Simulation summary

Formula	Symmetry	System	Theory	Remark	Ionization potential [eV]
Cs2SeBr6	Fm-3m	(111) surface, 12.3 Å film	DFT-r2SCAN	-	6.5
(110) chalcopyrite copper gallium diselenide surface	I-42d, No. 122	10.0 Å thick film	HSEsol	-	6.0
lithium chloride	-	film, in (10-10) orientation,, ~14 Å thick	DFT-PBE	-	7.5
SnGePBr	-	nanosheet	DFT-r2SCAN	-	5.5
Sb4SSe2Te3	-	nanosheet	DFT-PBEsol	doubtful	4.9
(11-20) rhombohedral ordered Ga0.5Al0.5P surface	R3m, No. 160	5.8 Å thick film	HSE06@PBE	-	6.0
(010) monoclinic ordered Cd0.5Zn0.5Se surface	Cm, No. 8	10.3 Å thick film	DFT-PBEsol	-	5.7
rhombohedral ordered In0.5Ga0.5Se	R3m, No. 160	nanosheet, 1 layer thick	r2SCAN+rVV10	doubtful	6.1